Calculated properties

Crystal	Case	Theory	Remark	Result
near-interfacial V_O defect containing 2 added H atoms, a-HfO$_2$ on a-InGa$_3$Zn$_2$O$_8$	distance from interface 1 into the amorphous InGa$_3$Zn$_2$O$_8$: 0.7 Å	r2SCAN	one site in one model; one charge is only metastable; the passivant doesn't stay bonded at the defect; the same calculation in HSE06 missed its lab check	+2/0 CTL referenced to the VBM of amorphous InGa$_3$Zn$_2$O$_8$ 2.82 eV
substitutional N on an O site near the amorphous Al$_2$O$_3$/amorphous InGa$_3$Zn$_2$O$_8$ interface	distance from interface 1 into the amorphous InGa$_3$Zn$_2$O$_8$: 0.2 Å	HISS	one site in one model; a nearby site is lower; a lower state of another sort isn't counted; includes a wider rearrangement of the stack; the same calculation in HSE06 missed its lab check	+3/+2 CTL referenced to the VBM of amorphous InGa$_3$Zn$_2$O$_8$ 2.27 eV